First-principles data

Ir(111) with adsorbed NO and no other surface species or termination layer, coverage 0.98 per nm², intact / r2SCAN+rVV10 / total Bader charge summed over the adsorbate atoms, net of nuclear charge -0.55 e / ΔΦ_ads 0.17 eV / absolute Hirshfeld spin moment of the adsorbate 0.00 μB
the gas-phase dissociation Sn(O)Me⁻ → SnO⁻ + CH3 / ωB97M-V//ωB97X-D3(BJ) (remark: not checked against measurements) / dissociation energy D_0 2.21 eV
non-crystalline InGaZnO₄ formed by cooling at 3 kelvin per picosecond, Ga atom (bonded to 4 O; 3.20 Å from the defect) at an O vacancy holding one H (charge +1; as H on metal; the missing O was bonded to 2 In, 1 Ga and 1 Zn; nearest metals In at 2.1 Å, Zn at 2.2 Å, Ga at 2.2 Å, In at 2.8 Å and Ga at 3.3 Å) / LAK on r2SCAN geometries (remark: such values missed their lab check; a learned potential made the glass; includes a lasting rearrangement of the glass; the sign means little, as η is near 1) / ⁷¹Ga quadrupole coupling C_Q (eQV_zz/h) 22.1 MHz
extra S atom on the surface of free-standing pentagonal monolayer PdS₂ / HSE06 / most stable charge state for EF at midgap 0.00 e / only stable defect charge 0.00 e